formula  symmetry  system  theory  remark  result
FeInF<sub>6</sub>  R-3  -  r2SCAN+U  -  swelling on filling with Li 4.9 %; mean voltage on filling with Li 3.25 V; mean binding energy of Li in the voids 3.25 eV per atom; Li atoms taken up per formula unit 1; energy above rivals once filled with Li 40 meV per atom
CeFeGe<sub>3</sub>  I4mm  -  PBE  -  largest atomic moment 0.41 μB; magnetisation 0.00 T; size of the spin polarisation at Fermi level 0.0 %; lead of parallel spins over the best other order -3 meV per magnetic atom
K2PtCl4  P4/mmm  -  PBE  -  magnetic moment 0.00 μB per atom
Sr<sub>2</sub>NiH<sub>4</sub>  P-3m1  -  r2SCAN  -  volume 14.2 Å³ per atom
bismuth chloride  P2<sub>1</sub>/m  -  HSE06  -  calculated band gap 3.99 eV
MnCl2  Pn-3m  -  r2SCAN+U  -  volume 27.2 Å³ per atom
SmBi3  Pm-3m  compare: mixture  PBE  4f levels left out  volume in PBE 30.91 Å³ per atom; formation energy in PBE -0.411 eV per atom
La<sub>2</sub>PbBr  R-3m  -  PBE  -  magnetic moment 0.00 μB per atom
Ni(ClO<sub>2</sub>)Cl<sub>2</sub>  Pc  -  r2SCAN+U  -  formation energy -0.45 eV per atom
RbSbCl<sub>2</sub>F<sub>2</sub>  P2/c  -  HSE06  -  calculated least direct gap 4.59 eV
ScHfFe<sub>3</sub>Ir  P6<sub>3</sub>mc  -  PBE  -  calculated band gap 0.00 eV
GdIr<sub>2</sub>  P6<sub>3</sub>/mmc  -  r2SCAN  -  shear modulus 86 GPa; Young's modulus 227 GPa